Computed values

DFT-r2SCAN gives Hf2Ta2C3 (C2/m) a mean atomic volume of 13.3 A^3/atom.
r2SCAN+D3(BJ) predicts that Ti3Nb3GeSi2 (10-10) (#189) (11.8 Å film) has a work function Φ of 4.18 eV.
optB88-vdW gives As-site Pd (Pd(As)) in Cu3AsS4 (#215) (1 in 4) (remark: doubtful: it includes the strain energy of another functional's geometry) a substitutional energy of 0.06 eV.
DFT-HSE06 gives a neutral W-on-Cr antisite defect (W(Cr)) in WCr2BiO8 (#65) (24-atom cell, from the pure elements) (remark: doubtful: it includes the strain energy of another functional's geometry) a ΔE_f of -0.87 eV.
DFT-r2SCAN gives a neutral Au self-interstitial (Au(i)) in Mg3Y3PdAuCu (#143) (27-atom cell, from the pure elements) a ΔE_f of 0.02 eV.
DFT-r2SCAN predicts that cubic magnesium germanide (110) (11.2 Å film) has a mean nearest-neighbour (NN) spacing of 2.721 Å, a film thickness measured between the outermost atomic centers of 9.123 Å and a minimum distance between any two atoms of 2.683 Å.
MS-B86bl gives MgYSn2 (#123) a N(E) within ~0.4 eV of E_F of 0.489 states/eV per atom.
rVV10 predicts that a 2D sheet of SbSeCl (#166) (3 layers) has a theoretical direct band gap of 0.765 eV.
DFT-r2SCAN predicts that a 2D sheet of TiSn2TaS8 has a work function Φ of 5.82 eV.
HSEsol predicts that Hf2TaIr (110) (#123) (4.6 Å film) has a theoretical VBM–CBM gap of 0.00 eV.
DFT-PBEsol gives Mn2CrGeN (100) (#140) (7.8 Å film) (remark: doubtful) a N(E) within ~0.2 eV of E_F of 0.600 states/eV per atom, a near-E_F spin polarization of -5.96 % and a maximum local spin moment of 2.598 μ_B.
PET-OMAD-S (machine-learned potential) predicts that Tl2WBr6 (#87) has a bulk modulus K of 18 GPa.